Calculated properties

Q: What does CCSD(T)//ωB97X-D3(BJ) give for the gas-phase dissociative ionization e⁻ + AsH2(SMe) → AsH(SMe)⁺ + H + 2 e⁻ (remark: not checked against measurements)?
A: The thermochemical threshold energy at 0 K is 10.41 eV.

Task: estimate the PBE0-D3(BJ)//ωB97X-D3(BJ) result for the gas-phase ion-pair formation e⁻ + Ga(SH) → Ga⁺ + SH⁻ + e⁻ (remark: not checked against measurements).
Answer: thermochemical threshold energy at 0 K 7.39 eV

Task: estimate the r2SCAN-D4//ωB97X-D3(BJ) result for the gas-phase dissociative electron attachment e⁻ + GeF4(PMe3) → GeF3(PMe3)⁻ (as loosely held pieces) + F (remark: not checked against measurements).
Answer: thermochemical threshold energy at 0 K 2.11 eV

Q: What does CCSD(T)//ωB97X-D3(BJ) give for the gas-phase dissociative ionization e⁻ + c-C4H6F2 → C4H5F2⁺ (SMILES FC1(F)[CH]CC1) (rearranged) + H + 2 e⁻ (parent molecule: 1,1-difluorocyclobutane)?
A: The thermochemical threshold energy at 0 K is 11.49 eV.

Task: estimate the r2SCAN-D4//ωB97X-D3(BJ) result for the gas-phase ion-pair formation e⁻ + InMe3(OMe2) → InMe2(OMe2)⁺ + CH3⁻ + e⁻ (remark: not checked against measurements).
Answer: thermochemical threshold energy at 0 K 7.76 eV

Q: What does B2GP-PLYP-D3(BJ)//ωB97X-D3(BJ) give for gas-phase SH⁺ formation via e⁻ + P(SH)3 → P(SH)2 + SH⁺ + 2e⁻ (remark: not checked against measurements)?
A: The thermochemical threshold energy at 0 K is 12.82 eV.

Q: What does CCSD(T)//ωB97X-D3(BJ) give for the gas-phase dissociative ionization e⁻ + LaO(OH) → LaO + OH⁺ + 2 e⁻ (remark: not checked against measurements)?
A: The thermochemical threshold energy at 0 K is 17.57 eV.

Q: What does PBE0-D3(BJ)//ωB97X-D3(BJ) give for the gas-phase ion-pair formation e⁻ + BH3(OMe2) → BH2(OMe2)⁺ + H⁻ + e⁻ (remark: not checked against measurements)?
A: The thermochemical threshold energy at 0 K is 8.70 eV.

Task: estimate the PBE0-D3(BJ)//ωB97X-D3(BJ) result for the gas-phase dissociative electron attachment e⁻ + InMe2(NC4H8) → InMe2 + NC4H8⁻ (ligand: pyrrolidino) (remark: not checked against measurements).
Answer: thermochemical threshold energy at 0 K 2.06 eV

Task: estimate the ωB97M-V//ωB97X-D3(BJ) result for the OCH2CF3⁻ + SiF3 fragmentation channel in DEA to gaseous SiF3(OCH2CF3) (remark: not checked against measurements).
Answer: thermochemical threshold energy at 0 K 2.94 eV

Task: estimate the B2GP-PLYP-D3(BJ)//ωB97X-D3(BJ) result for the gas-phase dissociative electron attachment e⁻ + Nb(OMe) → Nb⁻ + OCH3 (remark: not checked against measurements; an atom's spin-orbit lowering may be too small).
Answer: thermochemical threshold energy at 0 K 3.64 eV

Q: What does PBE0-D3(BJ)//ωB97X-D3(BJ) give for the gas-phase dissociative ionization e⁻ + Zr(OMe)4 → Zr(OMe)3⁺ + OCH3 + 2 e⁻ (remark: not checked against measurements)?
A: The thermochemical threshold energy at 0 K is 10.52 eV.

Q: What does PBE0-D3(BJ)//ωB97X-D3(BJ) give for the electron-induced heterolytic dissociation W(CO)4(OH2) → W(CO)4⁻ + H2O⁺ in the gas phase (remark: not checked against measurements)?
A: The thermochemical threshold energy at 0 K is 11.51 eV.

Task: estimate the PBE0-D3(BJ)//ωB97X-D3(BJ) result for the gas-phase dissociative electron attachment e⁻ + Hf(OEt)4 → Hf(OEt)3⁻ + OEt (remark: not checked against measurements; a structure keeps a stray imaginary mode).
Answer: thermochemical threshold energy at 0 K 4.59 eV

Q: What does PBE0-D3(BJ)//ωB97X-D3(BJ) give for the gas-phase dissociative electron attachment e⁻ + AlH(nBu) → AlH⁻ + nBu (remark: not checked against measurements)?
A: The thermochemical threshold energy at 0 K is 1.56 eV.

Q: What does B2GP-PLYP-D3(BJ)//ωB97X-D3(BJ) give for the reaction CoBr(CO)(g) + e⁻ → Co(CO)⁻(g) + Br(g) (remark: not checked against measurements)?
A: The thermochemical threshold energy at 0 K is 3.55 eV.

Task: estimate the PBE0-D3(BJ)//ωB97X-D3(BJ) result for the electron-induced heterolytic cleavage FeO(OH)2 → Fe(OH)2⁺ + O⁻ in the gas phase (remark: not checked against measurements; the double hybrid and the other functionals disagree).
Answer: thermochemical threshold energy at 0 K 10.36 eV

Task: estimate the ωB97M-V//ωB97X-D3(BJ) result for the electron-induced heterolytic cleavage WCl3(NH2) → WCl2(NH2)⁺ + Cl⁻ in the gas phase (remark: not checked against measurements; a ground state's spin is unsure).
Answer: thermochemical threshold energy at 0 K 7.88 eV

Task: estimate the ωB97M-V//ωB97X-D3(BJ) result for the gas-phase dissociative ionization e⁻ + WF3(OH) → WF3⁺ + OH + 2 e⁻ (remark: not checked against measurements; a ground state's spin is unsure; spin-contaminated).
Answer: thermochemical threshold energy at 0 K 13.00 eV

Task: estimate the r2SCAN-D4//ωB97X-D3(BJ) result for the gas-phase dissociative electron attachment e⁻ + SiCpH → SiH⁻ + Cp (remark: not checked against measurements).
Answer: thermochemical threshold energy at 0 K 1.55 eV

Q: What does B2GP-PLYP-D3(BJ)//ωB97X-D3(BJ) give for the gas-phase electron-impact dissociative ionization e + SnCl2(NH2)2 → SnCl(NH2)2⁺ + Cl + 2e (remark: not checked against measurements)?
A: The thermochemical threshold energy at 0 K is 11.01 eV.

Q: What does r2SCAN-D4//ωB97X-D3(BJ) give for the gas-phase dissociative ionization e⁻ + SiMe3(Me-amd) → SiMe3⁺ + Me-amd + 2 e⁻ (Me-amd: N,N'-dimethylacetamidinato) (remark: not checked against measurements)?
A: The thermochemical threshold energy at 0 K is 10.03 eV.

Q: What does CCSD(T)//ωB97X-D3(BJ) give for the gas-phase dissociative electron attachment e⁻ + AuMe3 → AuMe2⁻ + CH3 (remark: not checked against measurements)?
A: The thermochemical threshold energy at 0 K is -1.01 eV.

Task: estimate the B2GP-PLYP-D3(BJ)//ωB97X-D3(BJ) result for the gas-phase dissociative electron attachment e⁻ + YFCl2 → YFCl⁻ + Cl (remark: not checked against measurements).
Answer: thermochemical threshold energy at 0 K 3.92 eV

Q: What does B2GP-PLYP-D3(BJ)//ωB97X-D3(BJ) give for the gas-phase dissociative ionization e⁻ + GaF3(thf) → GaF2(thf) + F⁺ + 2 e⁻ (thf: tetrahydrofuran) (remark: not checked against measurements)?
A: The thermochemical threshold energy at 0 K is 23.00 eV.

Q: What does PBE0-D3(BJ)//ωB97X-D3(BJ) give for the gas-phase dissociative ionization e⁻ + Mo(MeCp)(NO) → Mo(MeCp) + NO⁺ + 2 e⁻ (remark: not checked against measurements; a ground state's spin is unsure)?
A: The thermochemical threshold energy at 0 K is 13.15 eV.

Q: What does B2GP-PLYP-D3(BJ)//ωB97X-D3(BJ) give for the gas-phase dissociative ionization e⁻ + Fe(OH)(Me-amd) → Fe(Me-amd) + OH⁺ + 2 e⁻ (Me-amd: N,N'-dimethylacetamidinato) (remark: not checked against measurements; a ground state's spin is unsure)?
A: The thermochemical threshold energy at 0 K is 17.63 eV.

Q: What does ωB97M-V//ωB97X-D3(BJ) give for the gas-phase dissociative ionization e⁻ + SiMe3Br → SiMe2Br + CH3⁺ + 2 e⁻ (remark: not checked against measurements)?
A: The thermochemical threshold energy at 0 K is 13.74 eV.

Task: estimate the PBE0-D3(BJ)//ωB97X-D3(BJ) result for the gas-phase dissociative ionization e⁻ + GeEtCl2 → GeEtCl⁺ + Cl + 2 e⁻ (remark: not checked against measurements).
Answer: thermochemical threshold energy at 0 K 11.12 eV

Q: What does B2GP-PLYP-D3(BJ)//ωB97X-D3(BJ) give for the electron-induced heterolytic cleavage TiOBr → TiO⁺ + Br⁻ in the gas phase (remark: not checked against measurements)?
A: The thermochemical threshold energy at 0 K is 7.57 eV.

Task: estimate the ωB97M-V//ωB97X-D3(BJ) result for the gas-phase ion-pair formation e⁻ + SeMe(vinyl) → SeMe⁻ + C2H3⁺ + e⁻ (remark: not checked against measurements).
Answer: thermochemical threshold energy at 0 K 9.88 eV

Q: What does r2SCAN-D4//ωB97X-D3(BJ) give for the gas-phase ion-pair formation e⁻ + WF5Cl → WF5⁺ + Cl⁻ + e⁻ (remark: not checked against measurements)?
A: The thermochemical threshold energy at 0 K is 8.80 eV.